Calculated properties

uncovered (100) face of copper, Xe atom (bonded to Cu of the surface) of reacted XeF2 (split into Xe (on Cu) and 2 × F (on Cu)), θ = 0.99 nm⁻² | r2SCAN on r2SCAN+rVV10 geometries (remark: other products may be lower) | Xe Bader charge (ground state): 0.04 e | Q_Bader of Xe (final state, incl. core-hole charge): 0.84 e | Bader electron gain ΔN of the adsorbate in response to core ionization (overestimates the transferred charge): 0.26